1. Nb₇Au (space group P4/mmm), at 8 gigapascals: PBEsol N(E) within ~0.2 eV of E_F 0.854 states/eV per atom
2. rock-salt TaC (space group Fm-3m): HSE03+SOC N(E) within ~0.2 eV of E_F 0.263 states/eV per atom, average Fermi velocity 11.42 10⁵ m/s
3. InGa₃P₃Sb (space group R3m): PBEsol N(E) within ~0.2 eV of E_F 0.179 states/eV per atom
4. MnP-type iridium monosilicide: MS-B86bl N(E) within ~0.2 eV of E_F 0.432 states/eV per atom
5. BaAg₂Ge₃ (space group P6/mmm): PBEsol (remark: doubtful) N(E) within ~0.2 eV of E_F 0.436 states/eV per atom
6. Pd₄Ga (space group Cmmm): TM N(E) within ~0.2 eV of E_F 0.542 states/eV per atom
7. Hf₂Ge (space group I4/mcm), applied [001]–[110] shear of +1.5%: LDA N(E) within ~0.2 eV of E_F 0.403 states/eV per atom
8. Au₂MgZnAs₂ (space group P-4m2): r2SCAN (remark: doubtful: it relaxed to a cell whose proportions differ from the given one's by over 8%) N(E) within ~0.2 eV of E_F 0.179 states/eV per atom
9. DySc₄ (space group I4/mmm): HSE06 N(E) within ~0.2 eV of E_F 0.808 states/eV per atom, near-E_F spin polarization 32.78 %, maximum site-projected spin moment 5.556 μ_B
10. In2AlP3 (space group Cm): HSE06 N(E) within ~0.2 eV of E_F 0.242 states/eV per atom
11. BaMgPd₂Zn₂ (space group P-3m1), biaxially strained by +1% in the (11-20) plane: LDA N(E) within ~0.2 eV of E_F 0.407 states/eV per atom, total energy per atom referenced to zero strain 1.015 meV/atom, average in-plane normal stress (+ tensile, − compressive) 0.778 GPa
12. ZrTiTe₄ (space group C2/m), uniaxially strained by +2.4% along [100]: HSE06+D3(BJ) N(E) within ~0.2 eV of E_F 0.223 states/eV per atom
13. CsCl-type rhodium aluminide, +2% uniaxial deformation along [110], cell otherwise fixed: r2SCAN N(E) within ~0.2 eV of E_F 0.286 states/eV per atom, average Fermi velocity 5.544 10⁵ m/s, total energy per atom referenced to zero strain 5.831 meV/atom, uniaxial normal stress (compression negative) 6.878 GPa
14. LaAg4Ga2 (space group I4/mmm): HSE06 N(E) within ~0.2 eV of E_F 0.297 states/eV per atom
15. Ti₂GaN (space group R3m): MS-B86bl N(E) within ~0.2 eV of E_F 0.446 states/eV per atom, average Fermi velocity 3.572 10⁵ m/s, energy difference ΔE with respect to the P63/mmc phase 27.05 meV/atom
16. CaPtSn (space group P4/nmm): v2-sregTM N(E) within ~0.2 eV of E_F 0.586 states/eV per atom
17. BaAg2GaSn (space group Imm2): r2SCAN N(E) within ~0.2 eV of E_F 0.398 states/eV per atom, directionally averaged bare plasma frequency 4.174 eV, direction-averaged resistivity scaling figure of merit (ρ_0λ) 23.24 10⁻¹⁶ Ω m²
18. SrCaAu2Ga2 (space group P-3m1), +1.5% uniaxial strain along [1-100]: LAK N(E) within ~0.2 eV of E_F 0.472 states/eV per atom
19. CaPdCuZn (space group R3m): r2SCAN N(E) within ~0.2 eV of E_F 0.392 states/eV per atom, average Fermi velocity 8.005 10⁵ m/s, directionally averaged bare plasma frequency 6.348 eV, in-plane Drude plasma frequency 7.053 eV, intraband plasma energy for polarisation parallel to the c axis 4.627 eV, direction-averaged resistivity scaling figure of merit (ρ_0λ) 11.18 10⁻¹⁶ Ω m²
20. InGa₃P₂Sb₂ (space group P3m1), biaxially strained by +3% in the (0001) plane: r²SCAN+SOC N(E) within ~0.2 eV of E_F 0.030 states/eV per atom, total energy per atom referenced to zero strain 19.48 meV/atom, average in-plane normal stress (+ tensile, − compressive) 3.808 GPa
21. Zr₆PtAg (space group Pm-3): PBEsol N(E) within ~0.2 eV of E_F 1.180 states/eV per atom
22. Co3Si (space group P63/mmc), +1.2% uniaxial strain along [0001]: PBEsol N(E) within ~0.2 eV of E_F 1.121 states/eV per atom, total energy per atom referenced to zero strain 1.993 meV/atom, uniaxial normal stress (compression negative) 5.258 GPa
23. WMo₃N₄ (space group P-3m1): N12 N(E) within ~0.2 eV of E_F 0.372 states/eV per atom
24. SnGe₄C (space group I-4m2), at 3 gigapascals: PBEsol+D3 N(E) within ~0.2 eV of E_F 0.239 states/eV per atom